Simulation summary

At the DFT-r2SCAN level, WAl5 (space group R32, No. 155) shows a cell parameter a of 4.893 Å, a c-axis length of 13.13 Å, a density of 5.835 g/cm3 and a ⟨d_NN⟩ of 2.712 Å. When WAl5 (δ, hexagonal, P63) is measured, the density is 5.71 g/cm³ (X-ray).
At the DFT-PBEsol level, BaSrZr2O6 (space group Amm2) (-2% biaxial strain in the (100) plane) shows a strain-induced change in total energy of 14.04 meV per atom and a mean biaxial stress (tension positive) of -7.967 GPa.